Formula & Space group & System & Theory & Remark & Calculated band gap [eV] & experiment \\
\hline
Y3NiAg2 & P4/mmm & - & HSEsol & - & 0.00 & - \\
monoclinic Mg$_2$Ge$_3$ & C2/m, no. 12 & - & HISS & - & 0.00 & - \\
monoclinic LaO$_2$ & C2/m, no. 12 & - & GGA-PBEsol & - & 3.32 & - \\
monoclinic Sr$_2$Cu$_2$ZrSe$_5$ & C2/m, no. 12 & uniaxial strain ε = +3% along [010] & GW (G₀W₀@r2SCAN) & - & 0.65 & - \\
monoclinic NiCo$_2$Se$_4$ & - & - & DFT-LDA & - & 0.00 & - \\
KInO2 & R-3m & - & PBEsol+SOC & - & 2.21 & - \\
trigonal Y$_2$Pt$_4$InGa & P-3m1, no. 164 & - & DFT-LDA & - & 0.00 & - \\
monoclinic CCl$_3$F$_3$Si & C2/m, no. 12 & - & DD-r2SCANH & - & 10.52 & - \\
anatase titanium(IV) oxide & I4$_1$/amd, no. 141 & - & HSE & - & 3.72 & band gap = 3.2 eV (anatase) \\
tetragonal Hg$_4$S$_2$SeTe & I-42m, no. 121 & - & HSE & - & 0.00 & - \\
Cu5Sn4 & I4/mmm & on the lattice of Cu5Al4 & GGA-PBEsol & - & 0.00 & - \\
monoclinic TaNb$_2$Mo$_8$ & C2/m, no. 12 & +2% biaxial strain in (001), no Poisson relaxation & r2SCAN+SOC & - & 0.00 & - \\
tetragonal Hf$_2$TiRu & P4/mmm, no. 123 & -0.75% equibiaxial strain in (001) & OFR2 & - & 0.00 & - \\
Se & C2/c & +1% biaxial strain in the (001) plane, other dimensions held & r2SCAN+D3(BJ) & - & 1.15 & unstrained Se (trigonal): band gap = 1.8 eV (300 K, direct) \\
SnGeSi6 & C2 & I-4 order & r²SCAN & - & 0.68 & - \\
orthorhombic Hf$_2$TiSiO$_8$ & Cmm2, no. 35 & - & HSE03 & - & 3.45 & - \\
trigonal Ga$_2$Al$_4$P$_3$As$_3$ & P3m1, no. 156 & - & r2SCANh & - & 2.04 & - \\
trigonal PtCu$_5$Al$_4$ & P3m1, no. 156 & - & r2SCAN+rVV10 & - & 0.00 & - \\
tetragonal scheelite BiVO4 & I41/a & - & MS-PBEl & - & 2.31 & - \\
monoclinic C$_{10}$H$_8$N$_6$ & P2$_1$/c, no. 14 & applied [100]–[010] shear of +3.38% & DFT-LDA & - & 3.04 & - \\
LiNbO3-type lithium metatantalate & - & - & PBEsol0 & - & 5.98 & band gap = 4.7 eV \\
Zn3Hg2S4Te & Imm2 & -0.8% biaxial strain in the (001) plane & r²SCAN & doubtful: the gap is so narrow that the bands may be crossed or inverted & 0.13 & - \\
trigonal In$_7$GaSe$_4$S$_4$ & P3m1, no. 156 & pressurized to 2 GPa & HSE06+D3 & - & 1.41 & - \\
RhAg3Cu4 & P2/m & - & SCAN+rVV10 & - & 0.00 & - \\
monoclinic Pb$_2$SrCaSe$_4$ & P2/m, no. 10 & - & HSE & - & 2.05 & - \\
hexagonal CePt$_2$Al$_3$ & P6/mmm, no. 191 & - & HSE & - & 0.00 & - \\
rhombohedral Cd$_3$Hg$_2$Se$_5$ & R3m, no. 160 & - & r²SCAN & doubtful: the gap is so narrow that the bands may be crossed or inverted & 0.10 & - \\
monoclinic Ca$_2$Ag$_7$AuP$_4$ & Pm, no. 6 & +1.2% equibiaxial strain in (001) & HSE & - & 0.00 & - \\
tetragonal YC2 & I4/mmm & -1% uniaxial strain along [110] & HSE & - & 0.00 & unstrained YC2 (CaC2 type (C11a), body-centred tetragonal, I4/mmm): band gap = 0 eV (a metal, no gap) \\
rhombohedral CdZn$_6$Te$_7$ & R3m, no. 160 & - & WC & - & 0.94 & - \\
orthorhombic Al$_2$SiO$_5$ & Pnnm, no. 58 & - & evGW@r2SCAN & - & 8.46 & band gap = 9.2 eV (andalusite, 300 K, normal-incidence specular reflectance) \\
α-PbO2 & Pbcn & - & optPBE-vdW & - & 0.00 & PbO2 (β, P42/mnm): optical gap = 1.7 eV \\